Calculations on the reactant complex of the gas-phase abstraction TaF5 + H → TaF4 + HF (doublet) with ωB97M-V//ωB97X-D3(BJ) (remark: not checked against measurements; strong spin-orbit coupling is left out) yield a H − H(separated reactants) at 298 K of 0.8 kJ mol⁻¹.

With PW6B95-D3(BJ)//ωB97X-D3(BJ), we obtain for the reactant complex of the gas-phase reaction Hf(CH3O)3Cp + SiF(OH)(OSiH3)2 → Hf(OSiF(OSiH3)2)(CH3O)3 + CpH (singlet; second reactant: a molecular model of a silanol beside a fluoride; surface modeled: silica) (remark: not checked against measurements) a H − H(separated reactants) at 298 K of -66.3 kJ mol⁻¹.

Calculations on the product complex of the gas-phase protolysis RhCp(CO)2 + HCl → RhCl(CO)2 + CpH (calculated as a singlet) with PW6B95-D3(BJ)//ωB97X-D3(BJ) (remark: not checked against measurements) yield a H − H(separated reactants) at 298 K of -11.9 kJ mol⁻¹.

Calculations on the reactant complex of the gas-phase reaction HfCp2Cl2 + SiH3OSiOSiH3 → Hf(SiCl(OSiH3)2)Cp2Cl (singlet; second reactant: a molecular model of a twofold Si, which is a silylene; surface modeled: silica) with PBE0-D3(BJ)//ωB97X-D3(BJ) (remark: not checked against measurements) yield a H − H(separated reactants) at 298 K of -33.3 kJ mol⁻¹.